Ta-segregated W(001)/TiN(001) coincidence interface (substituting on the most open W site, one solute atom per 0.80 nm², matched at 8:9 surface cells, rotated by 45°, TiN strained by -0.2% and -0.2%) was studied in r2SCAN meta-GGA (remark: not checked against measurements; an idealized interface, with no sites tried inside the TiN), where its solute binding energy relative to a substitutional site in bulk W, negative if bound equals 0.10 eV.